rhombohedral ordered GaP0.8As0.2 (11-20) surface [R3m, #160], 7.8-Å-thick slab / DFT-HSE06 / electron affinity (EA) 3.9 eV